Calculated properties

r²SCAN predicts that an In atom (with a share of the trapped electrons; neighbours O at 2.14, 2.23 and 2.27 Å; nearest metal In at 2.88 Å; 3.55 Å from the defect) at interstitial H (charge -1; as a hydroxyl; nearest metals Zn at 2.2 Å, In at 2.4 Å, In at 2.6 Å, Ga at 2.7 Å and Zn at 3.2 Å) in non-crystalline In–Ga–Zn oxide with [In]:[Ga]:[Zn] = 4:1:1 (remark: not checked against measurements; a learned potential made the glass; the structure isn't a minimum in HSE06; metals trap two of the electrons, and in HSE06 such forms are almost never as stable as charge +1; includes a lasting rearrangement of the glass; without the cell's charged background, about 0.2 eV higher per unit of positive charge; with the core hole its sign may differ) has a ΔEB(In 1s, initial state) with respect to the pristine-film In average of 0.53 eV and a ΔEB(In 1s, initial state) with respect to the same site in the defect-free cell of 0.82 eV. r²SCAN predicts that an In atom (bonded to 5 O; 3.21 Å from the defect) at interstitial H (charge -1; as a hydroxyl; nearest metals Ga at 2.5 Å, Ga at 2.7 Å, In at 2.7 Å, Zn at 2.7 Å and Ga at 2.8 Å) in amorphous InGaZnO4 (remark: not checked against measurements; a learned potential made the glass; it may ionize in a larger cell; metals trap two of the electrons, and in HSE06 such forms are almost never as stable as charge +1; includes a lasting rearrangement of the glass; without the cell's charged background, about 0.2 eV higher per unit of positive charge; with the core hole its sign may differ) has a ΔEB(In 1s, initial state) with respect to the pristine-film In average of 0.08 eV and a ΔEB(In 1s, initial state) with respect to the same site in the defect-free cell of -0.18 eV.